{"compound": "Ca2V3O8", "space_group": "C2/m", "system": "-1.5% biaxial strain in the (001) plane", "method": "r2SCAN", "magnetic moment per atom [μB per atom]": 0.2}
{"compound": "ScMnPt2", "space_group": "P4/mmm", "system": "-3.6% biaxial strain in the (001) plane", "method": "r2SCAN", "magnetic moment per atom [μB per atom]": 1.0}
{"compound": "Fe2MgSr3O9", "space_group": "P-3m1", "system": "under biaxial strain of -3% in the (0001) plane", "method": "PBEsol+U", "magnetic moment per atom [μB per atom]": 0.0}
{"compound": "Zn3Co2Fe3", "space_group": "R3m", "system": "under 3 GPa pressure", "method": "PBEsol", "magnetic moment per atom [μB per atom]": 1.0}
{"compound": "AlSn5Co6", "space_group": "Cmmm", "system": "+3.6% biaxial strain parallel to (010), zero out-of-plane strain", "method": "r2SCAN", "magnetic moment per atom [μB per atom]": 0.5}
{"compound": "AuRuF6", "space_group": "R-3m", "method": "PBEsol", "magnetic moment per atom [μB per atom]": 0.4}
{"compound": "Co4IrZr", "space_group": "F-43m", "system": "uniaxially strained by +1.5% along [001]", "method": "PBEsol", "magnetic moment per atom [μB per atom]": 1.0}
{"compound": "InIrCa2O6", "space_group": "C2/m", "method": "MGGAC", "magnetic moment per atom [μB per atom]": 0.2}
{"compound": "Pt5Fe", "space_group": "P4/mmm", "method": "WC", "magnetic moment per atom [μB per atom]": 0.6}
{"compound": "ZnRhCa2O6", "space_group": "C2/m", "system": "under 5 GPa pressure", "method": "r2SCAN", "magnetic moment per atom [μB per atom]": 0.3}
{"compound": "PbFeMn2", "space_group": "P4/mmm", "method": "PBEsol", "remark": "doubtful", "magnetic moment per atom [μB per atom]": 2.0}
{"compound": "Sr2CuN2O8", "space_group": "C2/m", "method": "PBEsol", "remark": "doubtful: two programs disagree under PBEsol", "magnetic moment per atom [μB per atom]": 0.0}